First-principles data

With r²SCAN+rVV10, we obtain for hexagonal Tl2GeI4 [P-62m] a total magnetic moment per atom of 0.0 μB per atom.
Calculations on tetragonal Li4PdPt3H4 [P4mm] with vdW-DF-cx yield a mean atomic volume of 10 Å³/atom.
Calculations on tetragonal KLi2F3 [I4/mmm] with r²SCAN+rVV10 yield a density of 2.73 g/cm^3, a formation energy ΔEcp relative to the most competing phases of 14 meV per atom and a cohesive energy of the solid of 4.25 eV/atom.
With phonons alone in PBEsol, at 300 K, we obtain for tetragonal YRu2P2 [I4/mmm] an electron MFP at 300 K of 9.7 nm.